compound, system, theory, remark, result
surface reaction SiBr3I(a) → SiBr3(a) + I(a) on the Si termination of TiSi(210) (unit cell axes b < c < a), -, rev-vdW-DF2, it probably has a faster way to split; DFT didn't follow the whole path, "Si-I bond length in the transition state (breaking bond) 2.59 Å; imaginary frequency of the transition state (magnitude, rigid slab) 20 cm⁻¹; transition-state net Bader charge of the adsorbate -0.32 e; ΔZPE‡ (forward) -0.02 eV"
O vacancy that has trapped two H in amorphous In–Ga–Zn oxide of composition In:Ga:Zn = 2:3:1, "E_F at the conduction band edge, referenced to half the total energies of O2 and H2", DFT-HSE06, a learned potential made the glass; not checked against measurements, σ of the defect formation energy E^f over all sampled sites for q = +2 0.53 eV; σ of the defect formation energy E^f over all sampled sites for q = 0 0.41 eV
"methylated amorphous SiO2 (a model of SiOCH), with 2.8 Si-CH3 and 1.4 OH per nm²", "reaction O-H* + Ru(dmpd)2 → O-Ru(dmpd)* + Hdmpd (Ru(dmpd)2 = bis(2,4-dimethylpentadienyl)ruthenium) at a full inhibitor layer of (dimethylamino)trimethylsilane (bound by SiMe3(NMe2) + H* → SiC3H9* + C2H7N; 0.7 per nm²), 1.45 nm² cell, gas at 10 Pa", transition-state theory on r2SCAN+rVV10, not checked against measurements; one patch of a glass that a learned potential made; the slab may have a lower form; with estimated vibrations, "log10[k_des(product) (s⁻¹)] at 250 °C 11.2; base-10 logarithm of the reactive sticking coefficient, 250 °C -14.5"
interstitial H in amorphous In-Ga oxide (In:Ga = 1:5), 180-atom sample no. 5, HSE06 (relaxed in HSE06) + transition-state theory with r2SCAN prefactors, "a learned potential made the glass; the activation energy is too high, to judge by measurements", log10 diffusion coefficient (cm²/s) of the defect with charge +1 at T = 100 °C -17.4; log10 diffusion coefficient (cm²/s) of the defect with charge +1 at T = 200 °C -14.0; log10 diffusion coefficient (cm²/s) of the defect with charge +1 at T = 300 °C -11.8; log10 diffusion coefficient (cm²/s) of the defect with charge +1 at T = 400 °C -10.4